We ran DFT (r2SCAN) on Y₄Mg₂C in Cmmm, #65 and found that its CIE L* is 76, its a* (CIELAB colour) is -2, its CIELAB b* is 4 and its CIELAB chroma C* is 4.
We ran DFT (r2SCAN) on La₂Ga₃ in Cmce, #64 and found that its CIE L* is 82, its a* (CIELAB colour) is -3, its CIELAB b* is 3 and its CIELAB chroma C* is 4.
When CaAu₄Sb in F4̄3m, #216 is calculated with DFT (r2SCAN), the CIE L* is 78, the a* (CIELAB colour) is 2, the CIELAB b* is -3 and the CIELAB chroma C* is 3.
We ran DFT (r2SCAN) on SrSc₂Ni₃ in P4/mmm, #123 and found that its CIE L* is 73, its a* (CIELAB colour) is 1, its CIELAB b* is 7 and its CIELAB chroma C* is 7.